Simulation summary

crystal; symmetry; system; method; calculated band gap [eV]
BaFe2Se4; Cccm; -; r2SCAN; 1.30
Cs2Na2HfTe4; C222; -; HSE06; 2.89
CoFeF8; P-1; -; r²SCAN+U; 1.36
NaMnF3; P1; -; HSE06; 4.53
Fe2CoNi; Fm-3m; -; PBE; 0.00
ZrAuCd; P-62m; spin polarisation off; r2SCAN; 0.00
Ca2YF7; Immm; -; HSE06; 8.52
K2SbAs3Te2; P21/m; -; HSE06; 1.53